Calculations on SrHgHf2O6 (R32) with r2SCAN+rVV10 yield a theoretical E_gap of 2.21 eV. Calculations on ReNi (Pmma) with GGA-PBE yield an E_f of -0.03 eV/atom. In the lab, NaNbO3 (natroniobite) shows a density of 4.4 g/cm³ (natural mineral, specific gravity). Calculations on sodium niobate (NaNbO3) (P2/m, No. 10) with GGA-PBE yield a ρ_calc of 4.12 g/cm³, a decomposition energy ΔEd (compound minus competing phases) of 81 meV/atom and a cohesive energy per atom of 5.92 eV/atom. Calculations on yttrium borate (YBO3) (P212121, No. 19) with r²SCAN yield an E_f of -3.34 eV/atom. Calculations on La3Mn2As2F7 (Amm2) with r2SCAN+U yield an E_f of -3.15 eV/atom. Calculations on Sn4Cs7I3 (P-43m, No. 215) with HSE yield a theoretical lowest direct bandgap of 1.68 eV. With GGA-PBE, we obtain for La2CoGe3 (P6/mmm) a volume per atom of 22.3 Å³/atom. Calculations on VAgCl6 (P42/m, No. 84) with HSE yield a theoretical lowest direct bandgap of 1.23 eV.